First-principles data

According to transition-state theory on r2SCAN+rVV10, the etch step CHF3(g) → CHF (on 1 N) + 2 F (each on 1 Si), with the surface's Si-N parted, and Si-N and Si-N formed (CHF3 breaking its C-F bond) on clean (0001)-oriented β-Si₃N₄ surface (1.50 nm² slab model) (remark: not checked against measurements; the surface is metastable, as it has a lower form) has a decadic logarithm of the rate coefficient in s⁻¹ for passage over the barrier from the path's initial configuration at 25 °C of 10.4, a decadic logarithm of the rate coefficient in s⁻¹ for passage over the barrier from the path's initial configuration at 250 °C of 11.5 and a decadic logarithm of the rate coefficient in s⁻¹ for passage over the barrier from the path's initial configuration at 600 °C of 12.0.